First-principles data

Q: What does r2SCAN+rVV10 give for NaGdCl4 (sodium gadolinium chloride) (space group P-1) (remark: the magnetic order is undecided)?
A: The net magnetic moment is 0.00 μB per atom.

Q: What does r2SCAN+rVV10 give for Ta3SiTe6 (space group Pnma)?
A: The net magnetic moment is 0.00 μB per atom.

Task: estimate the r²SCAN result for KNaSO4 (space group P3m1).
Answer: net magnetic moment 0.00 μB per atom

Task: estimate the r²SCAN result for CaNiC2 (calcium nickel carbide) (space group Amm2).
Answer: net magnetic moment 0.00 μB per atom

Task: estimate the r²SCAN result for chalcopyrite copper aluminum telluride.
Answer: net magnetic moment 0.00 μB per atom

Task: estimate the r2SCAN+U result for Sr2AgPb2FeO6 (space group Pnc2).
Answer: net magnetic moment 0.00 μB per atom

Q: What does r2SCAN+rVV10 give for NiAs-type barium monoxide (space group P63/mmc)?
A: The net magnetic moment is 0.00 μB per atom.

Q: What does r2SCAN+rVV10 give for Ga2SiSe (space group I-42d)?
A: The net magnetic moment is 0.00 μB per atom.

Q: What does r²SCAN give for InAsS4 (space group I-4)?
A: The net magnetic moment is 0.00 μB per atom.

Q: What does r2SCAN+rVV10 give for NaSrAsS4 (space group Ama2)?
A: The net magnetic moment is 0.00 μB per atom.

Task: estimate the r²SCAN result for ZrNiZn4 (space group Pmma).
Answer: net magnetic moment 0.00 μB per atom

Task: estimate the r2SCAN+U+rVV10 result for delafossite copper(I) chromite.
Answer: net magnetic moment 0.00 μB per atom

Task: estimate the r²SCAN result for Sc4In2O9 (scandium indium oxide) (space group P-3).
Answer: net magnetic moment 0.00 μB per atom

Task: estimate the r²SCAN result for Rh5AgZn6 intermetallic (space group Immm).
Answer: net magnetic moment 0.00 μB per atom

Q: What does r²SCAN give for UNbC2 (uranium niobium carbide) (space group R-3m)?
A: The net magnetic moment is 0.00 μB per atom.

Task: estimate the r2SCAN+U result for Al2MoF9 (aluminum molybdenum fluoride) (space group P-3m1).
Answer: net magnetic moment 0.00 μB per atom

Task: estimate the r²SCAN result for Mg2Pt intermetallic (space group I4/mcm).
Answer: net magnetic moment 0.00 μB per atom

Q: What does r2SCAN+rVV10 give for GaAlBi2 (space group I-42d)?
A: The net magnetic moment is 0.00 μB per atom.

Q: What does r²SCAN give for CoTi4S8 (cobalt titanium sulfide) (space group C2/m) (remark: the magnetic order is undecided)?
A: The net magnetic moment is 0.11 μB per atom.

Q: What does HSE give for ordered AlSb0.875P0.125 (space group F-43m)?
A: The net magnetic moment is 0.00 μB per atom.

Task: estimate the r²SCAN result for Hf2CoIn (space group C2/m).
Answer: net magnetic moment 0.00 μB per atom

Task: estimate the r²SCAN result for Ba10Gd4YCu15O35 (space group Pmmm).
Answer: net magnetic moment 0.00 μB per atom

Task: estimate the r²SCAN result for barium boride (space group Pm-3m).
Answer: net magnetic moment 0.00 μB per atom

Task: estimate the r²SCAN result for Ag2Al5 intermetallic (space group R-3m).
Answer: net magnetic moment 0.00 μB per atom

Q: What does r2SCAN+U+rVV10 give for Mn3(SeO3)4 (space group P21/c)?
A: The net magnetic moment is 0.00 μB per atom.

Task: estimate the r²SCAN result for L12 LaPd3 (space group Pm-3m).
Answer: net magnetic moment 0.00 μB per atom

Q: What does r²SCAN give for Bi2TiO5 (bismuth titanium oxide) (space group Cmc21)?
A: The net magnetic moment is 0.00 μB per atom.

Q: What does r²SCAN give for Sr4Ru2O9 (strontium ruthenium oxide) (space group P321)?
A: The net magnetic moment is 0.00 μB per atom.

Q: What does HSE give for Cu2MnGeS4 (space group Pmn21)?
A: The net magnetic moment is 0.00 μB per atom.

Q: What does r²SCAN give for Mg3BiSb (magnesium bismuth antimonide) (space group P3m1)?
A: The net magnetic moment is 0.00 μB per atom.

Q: What does r²SCAN give for Ti10GeSb6 (space group P-31m)?
A: The net magnetic moment is 0.00 μB per atom.

Task: estimate the r²SCAN result for LuFeO3 (lutetium iron oxide) (space group P63cm).
Answer: net magnetic moment 0.00 μB per atom
Experiment gives LuFeO3 (orthoferrite, Pnma) a saturation moment per atom of 0.0108 μB (in a saturating field, weak ferromagnetic moment of canted antiferromagnet).